DFT results

- HCoOCl in P6₃mc, iron atom occupying a cobalt lattice site, 12.5% Fe doping: r2SCAN+rVV10 net spin magnetic moment per cell 25 μ_B, maximum local spin moment 3.620 μ_B
- LiNbO2 in P63/mmc, Co substituting for Nb, 12.5% Co: r²SCAN net spin magnetic moment per cell 4 μ_B, maximum local spin moment 2.457 μ_B
- RbCuCl₃ in I4/mmm, neutral chlorine antisite on the copper site (4-fold site), periodic cell with 30 atoms: DFT-LDA net spin magnetic moment per cell 0.000 μ_B, maximum local spin moment 0.000 μ_B
- ZrPtS₃Se in P3m1, chlorine atom occupying a sulfur lattice site (site 3 of 3), 1/12 substitution: r2SCAN+D3(BJ) (remark: doubtful) net spin magnetic moment per cell 0.331 μ_B, maximum local spin moment 0.057 μ_B
- Li₂PdBr₆ in P3̄1m, neutral bromine vacancy, periodic cell with 27 atoms: PBEsol+SOC net spin magnetic moment per cell 0.992 μ_B, maximum local spin moment 0.395 μ_B, highest atom-resolved orbital moment mL in absolute value 0.065 μ_B
- CuAl₂AsSe₂ in I4̄m2, bismuth atom occupying a selenium lattice site, 1/10 substitution: r²SCAN net spin magnetic moment per cell 1 μ_B, maximum local spin moment 0.187 μ_B
- zinc-blende GaP in F-43m, Hf substituting for Ga, 1 in 16: GGA-PBEsol (remark: doubtful: the moment doesn't fit the electron count, so bands are partly filled on this k-mesh) net spin magnetic moment per cell 0.852 μ_B, maximum local spin moment 0.244 μ_B
- AlBNP in P3m1, zinc atom occupying a boron lattice site, 1/9 substitution: DFT-LDA (remark: doubtful) net spin magnetic moment per cell 0.000 μ_B, maximum local spin moment 0.000 μ_B